Simulation summary

CHF₃ on the dehydroxylated, siloxane-bridged α-quartz SiO₂(0001) surface (molecularly adsorbed at 0.70 per nm²) was studied in ωB97M-V//r2SCAN+rVV10 (remark: not checked against measurements), where its E_ads (negative for stable adsorption) equals -0.26 eV.